* ZnAl₂S₄(110) (Fd3̄m)/MgWO₄(110) (P2/c) stack: r2SCAN+rVV10 with HSE06 band edges VBO (film − the substrate) 2.67 eV, CBO (film − the substrate) 1.27 eV
* CrB contact on ZnTe(001): r2SCAN with HSE06 band edges (remark: this method failed its lab check) electron barrier height 1.58 eV, hole barrier height 0.38 eV
* F interstitial at the TiN/Si interface with TiN(001) ∥ Si(001), 1.35×10¹⁴ cm⁻²: DFT (r2SCAN) (remark: an idealized interface; this method failed its lab check) electron Schottky barrier height 0.57 eV, Schottky barrier height for holes 0.21 eV
* TiN(100) (Fm3̄m) with a MoP(101̄1) (P6̄m2) overlayer: r2SCAN+rVV10 W_sep 2.25 J/m², shortest distance across the interface 2.19 Å, contact potential 1.38 eV